Simulation summary

r2SCAN+SOC predicts that BaGa3Zn (No. 107) has a density of states N(E) averaged over approximately EF ± 0.2 eV of 0.369 states/eV per atom.

GW (G0W0 from PBEsol) predicts that ordered Cs1.5Li1.5P (No. 166) has a computed direct gap Eg,dir of 2.581 eV.